DFT-r2SCAN run on RbMnOsO₆ (space group P312) finished: mean Bader charge (Rb) = 0.92 e, mean Bader charge (Mn) = 1.99 e, mean Bader charge (Os) = 2.73 e, mean Bader charge (O) = -0.94 e
r2SCAN+U run on SnVSbO₆ (space group P4₂nm) finished: mean Bader charge (Sn) = 2.62 e, mean Bader charge (V) = 2.02 e, mean Bader charge (Sb) = 3.09 e, mean Bader charge (O) = -1.29 e
DFT-r2SCAN run on Zr₆AgAu (space group I4/mmm) finished: mean Bader charge (Zr) = 0.44 e, mean Bader charge (Ag) = -1.01 e, mean Bader charge (Au) = -1.61 e
DFT-r2SCAN run on Hf₂RhGa₂ (space group P4/mbm) finished: mean Bader charge (Hf) = 1.50 e, mean Bader charge (Rh) = -1.23 e, mean Bader charge (Ga) = -0.89 e
DFT-r2SCAN run on SrPdP (space group I4₁md) finished: mean Bader charge (Sr) = 1.43 e, mean Bader charge (Pd) = -0.53 e, mean Bader charge (P) = -0.90 e
DFT-r2SCAN run on SrTaTeO₆ (space group P-31c) finished: mean Bader charge (Sr) = 1.72 e, mean Bader charge (Ta) = 2.94 e, mean Bader charge (Te) = 2.90 e, mean Bader charge (O) = -1.26 e
DFT-r2SCAN run on Pd₅AgBi (space group P4/mmm) finished: mean Bader charge (Pd) = -0.16 e, mean Bader charge (Ag) = 0.16 e, mean Bader charge (Bi) = 0.64 e
r2SCAN+U+rVV10 run on CsNaMnBr₄ (space group P2₁/m) finished: mean Bader charge (Cs) = 0.86 e, mean Bader charge (Na) = 0.89 e, mean Bader charge (Mn) = 1.28 e, mean Bader charge (Br) = -0.75 e
r2SCAN+U run on BaMn₃O₆ (space group C2/m) finished: mean Bader charge (Ba) = 1.59 e, mean Bader charge (Mn) = 1.86 e, mean Bader charge (O) = -1.19 e
DFT-r2SCAN run on LaAgIn₂ (space group Cmcm) finished: mean Bader charge (La) = 1.39 e, mean Bader charge (Ag) = -0.74 e, mean Bader charge (In) = -0.33 e
DFT-r2SCAN run on AgIn₁₂Ga₆ (space group R-3) finished: mean Bader charge (Ag) = -0.31 e, mean Bader charge (In) = 0.11 e, mean Bader charge (Ga) = -0.17 e
r2SCAN+U run on AgCoF₄ (space group Cmmm) finished: mean Bader charge (Ag) = 0.89 e, mean Bader charge (Co) = 1.94 e, mean Bader charge (F) = -0.71 e
DFT-r2SCAN run on Cu7Ag (space group P4/mmm) finished: mean Bader charge (Cu) = 0.03 e, mean Bader charge (Ag) = -0.18 e
DFT-r2SCAN run on Ni2RhCu (space group P4/mmm) finished: mean Bader charge (Ni) = 0.08 e, mean Bader charge (Rh) = -0.16 e, mean Bader charge (Cu) = 0.01 e
DFT-r2SCAN run on Mg₃HfNi₈ (space group R3m) finished: mean Bader charge (Mg) = 1.58 e, mean Bader charge (Hf) = 1.50 e, mean Bader charge (Ni) = -0.78 e
DFT-r2SCAN run on La₂InRhO₆ (space group P2₁/c) finished: mean Bader charge (La) = 2.15 e, mean Bader charge (In) = 1.93 e, mean Bader charge (Rh) = 1.34 e, mean Bader charge (O) = -1.26 e
DFT-r2SCAN run on CrW3O12 (space group P1) finished: mean Bader charge (Cr) = 2.28 e, mean Bader charge (W) = 3.15 e, mean Bader charge (O) = -0.98 e
DFT-r2SCAN run on Rb₂Na(CO₃)₂ (space group R-3m) finished: mean Bader charge (Rb) = 0.88 e, mean Bader charge (Na) = 0.91 e, mean Bader charge (C) = 2.38 e, mean Bader charge (O) = -1.24 e
r2SCAN+rVV10 run on TiMo₂Te₆ (space group C2/m) finished: mean Bader charge (Ti) = 1.48 e, mean Bader charge (Mo) = 0.69 e, mean Bader charge (Te) = -0.48 e
DFT-r2SCAN run on PtAlGe (space group F-43m) finished: mean Bader charge (Pt) = -2.37 e, mean Bader charge (Al) = 2.07 e, mean Bader charge (Ge) = 0.30 e
DFT-r2SCAN run on SrLa2GeN4 (space group Cmcm) finished: mean Bader charge (Sr) = 1.52 e, mean Bader charge (La) = 1.86 e, mean Bader charge (Ge) = 1.67 e, mean Bader charge (N) = -1.73 e
DFT-r2SCAN run on Ni7Ir2Cu2 (space group P-1) finished: mean Bader charge (Ni) = 0.10 e, mean Bader charge (Ir) = -0.49 e, mean Bader charge (Cu) = 0.14 e
DFT-r2SCAN run on Y₄RhPt₃ (space group Pmm2) finished: mean Bader charge (Y) = 1.72 e, mean Bader charge (Rh) = -1.61 e, mean Bader charge (Pt) = -1.75 e
DFT-r2SCAN run on La₂ScPt₄Sn₃ (space group P-4m2) finished: mean Bader charge (La) = 1.62 e, mean Bader charge (Sc) = 1.57 e, mean Bader charge (Pt) = -1.48 e, mean Bader charge (Sn) = 0.37 e